First-principles data

rev-vdW-DF2 predicts that atomic Si adsorbed on Al/Cu-terminated η2-CuAl(001) (axes b < c < a) has a minimum adsorbate–surface Si–Al distance of 2.51 Å and a minimum adsorbate–surface Si–Cu distance of 2.54 Å.